Pd(100) surface kept at 300 K and dosed with copper at 0.02 ML/s by PBE hop and exchange barriers with kinetic Monte Carlo => atoms entering the seed layer via the exchange mechanism 0.0 %